Computed values

Mn3Ga2Al2 intermetallic, (100)-oriented film, about 8 Å thick (on the ordered crystal's own axes), with Sn for the outermost Al | PBEsol | net moment 1.13 μB/atom
CePt2RhB (cerium platinum rhodium boride) (P4/mmm, #123) | PBEsol | net moment 0.13 μB/atom
Nb4Mo3Cr (P4/mmm), (110) surface, 6.7 Å film | PBEsol | net moment 0.10 μB/atom
SrCo2Ga2 intermetallic (I4/mmm, #139), (100) slab, 4.1 Å film | LDA | net moment 0.38 μB/atom
Co3Ni2 intermetallic (R-3m, #166) | PBEsol | net moment 1.22 μB/atom; vs measured: Co0.6Ni0.4 (alloy, Fm-3m): saturation moment per atom = 1.33 μB
CoPd2 intermetallic (Immm, #71), (001) slab, 12.1 Å film | PBEsol | net moment 0.91 μB/atom
HfVS2Se2 (Cm, #8), free-standing 2D crystal, 2 layers | rVV10 | net moment 0.18 μB/atom
MgTiCuIn intermetallic, (110)-oriented film, about 11 Å thick, with Al for the outermost In | HSE06 | net moment 0.32 μB/atom
Sr2MnReSi2 (strontium manganese rhenium silicide) (P-4m2, #115) | PBEsol+SOC | net moment 0.44 μB/atom
RuCo2Al intermetallic (Fm-3m, #225) | PBEsol+SOC | net moment 1.00 μB/atom
RbMgCrBr6 (rubidium magnesium chromium bromide) (P312, #149), (11-20) slab, 10.0 Å film | r2SCAN | net moment 0.33 μB/atom
Mn2Al3Ga3 intermetallic (C222, #21) | LDA | net moment 0.47 μB/atom